First-principles data

crystal; space group; case; functional; theoretical band gap [eV]; observed
potassium hexafluorophosphate; R-3, #148; under +1.8% shear between [0001] and [11-20]; HSE06; 9.74; -
AlGa3N4; Amm2; -; HSE06; 3.59; Al0.25Ga0.75N (alloy, amorphous): optical gap = 4.1 eV (film, from transmission cutoff near 300 nm, UV-visible transmission)
AgH2OCl; Pmma, #51; -2% (001) biaxial strain; r²SCAN; 2.02; -
thortveitite-type Sc2Ge2O7; C2/m; at 9 GPa; r2SCAN50; 10.10; -
Pd4NiCuSn2; Pmmm, #47; under +3% shear between [010] and [001]; optB88-vdW; 0.00; -
Zr4Au4AlGa3; P-43m, #215; uniaxial [001] strain of +2%; r²SCAN; 0.73; -
BaLuCuAlO5; P4mm, #99; in the unit cell of BaLuCuFeO5; LDA; 0.00; -
CuSiS2Se; C2/m, #12; +1.2% (001) biaxial strain; PBEsol+DMFT; 0.00; -
In3Ga3P2Sb3As; P1; -; HSE06; 0.46; -
In2TeSe; Fmmm, #69; -0.75% (010) biaxial strain; HSE06; 0.30; -
Cs2LiBiI6; Fm-3m; -; PBEsol; 1.92; -
Ca2RuAg3O6; C2/m, #12; -; r²SCAN; 0.42; -
CuAsSe4; C2/m, #12; under +3.6% shear between [100] and [010]; HSE06; 0.00; -
Sn3Te4; R-3m, #166; -0.75% (0001) biaxial strain; r2SCAN+rVV10; 0.00; -
Sr2Pd4As3Pb; P-4m2, #115; -; SOGGA; 0.00; -
Cu9Ni2Au; P4/mmm; on the lattice of Pd9Ni2Au; r²SCAN; 0.00; -